* CuPt-ordered Ga2PAs, (11-20) slab, 8.0 Å film: PBE electron affinity 3.97 eV
* MgHg2Te3 [I-4m2], (100) slab, 9.2 Å film: PBE+D3(BJ) electron affinity 4.17 eV
* SnGe3I8 [R-3m], two-dimensional (2D) nanosheet, 1 layer: PBE0@PBE electron affinity 3.22 eV
* Pb2SSe [P3m1], (11-20) slab, 6.3 Å film: PBEsol electron affinity 4.18 eV
* MgZnO2 [P3m1], (11-20) surface, 8.2 Å film: PBEsol electron affinity 3.65 eV
* SbBr3 [C2/m], two-dimensional (2D) nanosheet, 2 layers: r2SCAN electron affinity 4.18 eV
* beta-ZrNCl, two-dimensional (2D) nanosheet, 2 layers: vdW-DF-C09 electron affinity 4.87 eV
* HgAs2O6 [P-31m], (11-20) surface, 5.0 Å film: PBE electron affinity 4.74 eV
* YSc2In2N5 [Immm], (010) slab, 9.3 Å film: PBE electron affinity 2.21 eV
* ZnCd3Se4 [I-42m], two-dimensional (2D) nanosheet, 3 layers: HSE06@PBE electron affinity 4.42 eV
* zinc-blende GaSb [F-43m], (110) surface, 10.8 Å film: PBEsol electron affinity 4.08 eV; vs expt.: electron affinity = 4.06 eV (single crystal, (110) face, photoelectric threshold minus gap)
* BiSbTe3 [P2/m], two-dimensional (2D) nanosheet, 3 layers: LDA electron affinity 4.46 eV